Simulation summary

hydroxylated α-Al2O3(0001), with 5.1 terminal OH and 5.1 bridging OH per nm², reaction O-H* + ZrCl4 → O-ZrCl3* + HCl (first ligand exchange), 1.37 nm² cell by r2SCAN+rVV10 → length of the newly formed Zr–O bond in the product 1.89 Å